Computed values

LAK on r2SCAN geometries run on a-InGaZnO4, O atom (bonded to 2 In and 1 Ga; 3.17 Å from the defect) at an O vacancy (charge 0; the missing O was bonded to 2 Ga and 1 Zn; nearest metals Ga at 1.6 Å, Zn at 1.6 Å, Ga at 1.7 Å, Zn at 3.1 Å and In at 3.3 Å) (remark: such values missed their lab check; a learned potential made the glass) finished: quadrupole coupling C_Q of ¹⁷O = 4.62 MHz
r2SCAN with semicore states run on amorphous oxide of In and Ga in the atomic ratio 2:1, O atom (bonded to 3 In and 1 Ga at 1.95 to 2.18 Å), defect-free, quenched sample 2 (remark: such values missed their lab check; a learned potential made the glass) finished: quadrupole coupling C_Q of ¹⁷O = -1.76 MHz
r²SCAN run on amorphous In-Ga-Zn oxide (In:Ga:Zn = 1:1:4), O atom (bonded to 2 In and 2 Zn; to 1 In and 3 Zn without the defect; 2.70 Å from the defect) at an O vacancy (charge +2; the missing O was bonded to 2 In, 1 Ga and 1 Zn; nearest metals In at 1.9 Å, Zn at 2.0 Å, Ga at 2.4 Å, In at 2.6 Å and Zn at 3.2 Å) (remark: such values missed their lab check; a learned potential made the glass; the sign means little, as η is near 1) finished: quadrupole coupling C_Q of ¹⁷O = -2.55 MHz, field-gradient asymmetry η = 0.95
r²SCAN run on amorphous In-Ga-Zn oxide (In:Ga:Zn = 5:1:6), O atom (bonded to 1 In, 1 Ga and 2 Zn; 2.84 Å from the defect) at an O vacancy holding one H (charge +1; as H on metal; the missing O was bonded to 1 In, 1 Ga and 2 Zn; nearest metals Zn at 1.9 Å, In at 2.0 Å, Ga at 2.9 Å, Zn at 3.5 Å and Zn at 3.6 Å) (remark: such values missed their lab check; a learned potential made the glass; includes a lasting rearrangement of the glass) finished: quadrupole coupling C_Q of ¹⁷O = 1.65 MHz, field-gradient asymmetry η = 0.72
LAK on r2SCAN geometries run on amorphous In-Ga-Zn oxide (In:Ga:Zn = 3:1:2), O atom (bonded to 3 In; to 3 In and 1 Ga without the defect; 2.76 Å from the defect) at interstitial H (charge +1; as a hydroxyl; nearest metals In at 2.6 Å, In at 2.6 Å, In at 2.7 Å, Ga at 2.8 Å and Ga at 2.9 Å) (remark: such values missed their lab check; a learned potential made the glass) finished: quadrupole coupling C_Q of ¹⁷O = 3.27 MHz
LAK on r2SCAN geometries run on amorphous InGaZnO_x (In/Ga/Zn molar ratio 4/1/1), O atom (bonded to 4 In; 2.90 Å from the defect) at an O vacancy (charge 0; the missing O was bonded to 3 In and 1 Zn; nearest metals Zn at 1.9 Å, In at 2.0 Å, In at 2.1 Å, In at 2.3 Å and In at 3.7 Å) (remark: such values missed their lab check; a learned potential made the glass; it may ionize in a larger cell) finished: quadrupole coupling C_Q of ¹⁷O = 1.05 MHz
r²SCAN run on amorphous oxide of Ga and Zn in the atomic ratio 5:1, O atom (bonded to 2 Ga and 1 Zn; 2.87 Å from the defect) at an O vacancy holding one H (charge +1; as H on metal; the missing O was bonded to 3 Ga; nearest metals Ga at 2.0 Å, Ga at 2.4 Å, Ga at 2.5 Å, Ga at 3.1 Å and Zn at 3.5 Å) (remark: such values missed their lab check; a learned potential made the glass) finished: quadrupole coupling C_Q of ¹⁷O = 5.47 MHz, field-gradient asymmetry η = 0.13
r²SCAN run on amorphous In-Ga-Zn oxide (In:Ga:Zn = 1:4:1), O atom (bonded to 2 In and 1 Ga at 1.84 to 2.24 Å), defect-free, quenched sample 1 (remark: such values missed their lab check; a learned potential made the glass) finished: quadrupole coupling C_Q of ¹⁷O = 5.40 MHz, field-gradient asymmetry η = 0.72
LAK on r2SCAN geometries run on amorphous InGaZnO_x (In/Ga/Zn molar ratio 1/3/2), O atom (neighbours Ga at 1.81 Å (which has 3 O), Ga at 1.90 Å (4 O), Zn at 2.09 Å (4 O); 2.7 Å from the defect) at an O vacancy (charge +2; the missing O was bonded to 2 Ga and 1 Zn; nearest metals Ga at 2.3 Å, Zn at 2.7 Å, Ga at 3.2 Å, Ga at 3.4 Å and Zn at 3.5 Å) (remark: such values missed their lab check; a learned potential made the glass) finished: quadrupole coupling C_Q of ¹⁷O = 4.15 MHz, field-gradient asymmetry η = 0.64
r2SCAN with semicore states run on amorphous InGaZnO_x (In/Ga/Zn molar ratio 1/1/2), O atom (bonded to 1 Ga and 2 Zn at 1.85 to 1.97 Å), defect-free, quenched sample 1 (remark: such values missed their lab check; a learned potential made the glass; the sign means little, as η is near 1) finished: quadrupole coupling C_Q of ¹⁷O = 4.10 MHz
LAK on r2SCAN geometries run on a-In2O3, O atom (bonded to 3 In; 3.61 Å from the defect) at interstitial H (charge -1; as a hydroxyl; nearest metals In at 2.7 Å, In at 2.8 Å, In at 2.9 Å, In at 3.0 Å and In at 3.1 Å) (remark: such values missed their lab check; a learned potential made the glass; it may ionize in a larger cell; metals trap two of the electrons, and in HSE06 such forms are almost never as stable as charge +1) finished: quadrupole coupling C_Q of ¹⁷O = 4.56 MHz
HSE06 on r2SCAN geometries run on amorphous InGaZnO_x (In/Ga/Zn molar ratio 2/1/1), O atom (bonded to 1 In, 1 Ga and 2 Zn at 1.84 to 2.64 Å), defect-free, quenched sample 4 (remark: such values missed their lab check; a learned potential made the glass) finished: quadrupole coupling C_Q of ¹⁷O = -4.38 MHz
LAK on r2SCAN geometries run on amorphous oxide of In and Ga in the atomic ratio 1:2, O atom (bonded to 2 In and 1 Ga at 1.91 to 2.23 Å), defect-free, quenched sample 1 (remark: such values missed their lab check; a learned potential made the glass) finished: quadrupole coupling C_Q of ¹⁷O = 4.63 MHz
HSE06 on r2SCAN geometries run on amorphous InGaZnO_x (In/Ga/Zn molar ratio 5/1/3), O atom (of a hydroxyl; neighbours Zn at 2.04 Å (which has 4 O), Zn at 2.11 Å (4 O), In at 2.30 Å (5 O); H at 0.991 Å; 0.99 Å from the defect) at an O vacancy holding two H (charge +2; as one H on metal and a hydroxyl; the missing O was bonded to 2 In and 1 Zn; nearest metals In at 2.0 Å, In at 2.1 Å, Zn at 2.3 Å, In at 3.2 Å and Zn at 3.3 Å) (remark: such values missed their lab check; a learned potential made the glass) finished: quadrupole coupling C_Q of ¹⁷O = -4.35 MHz, field-gradient asymmetry η = 0.44
r²SCAN run on amorphous InGaZnO_x (In/Ga/Zn molar ratio 1/3/6), O atom (bonded to 2 In, 1 Ga and 1 Zn at 1.95 to 2.24 Å), defect-free, quenched sample 4 (remark: such values missed their lab check; a learned potential made the glass) finished: quadrupole coupling C_Q of ¹⁷O = 2.34 MHz, field-gradient asymmetry η = 0.68
r2SCAN with semicore states run on amorphous InGaZnO_x (In/Ga/Zn molar ratio 2/2/1), O atom (bonded to 1 In and 2 Ga at 1.85 to 2.11 Å) (the lower in coupling of 2 such), defect-free, quenched sample 5 (remark: such values missed their lab check; a learned potential made the glass) finished: quadrupole coupling C_Q of ¹⁷O = 4.46 MHz